r2SCAN+rVV10 run on GaGeSe₃ (space group P3̄1m) finished: energy of formation = -0.42 eV/atom
DFT-r2SCAN run on CrCu₃Pt₁₂ (space group P4/mmm) finished: energy of formation = -0.19 eV/atom
DFT-r2SCAN run on Co₃Ir₃Nb₂ (space group P6̄m2) finished: energy of formation = -0.38 eV/atom
r2SCAN+U run on BaF₇MgMo (space group P2₁/c) finished: energy of formation = -3.55 eV/atom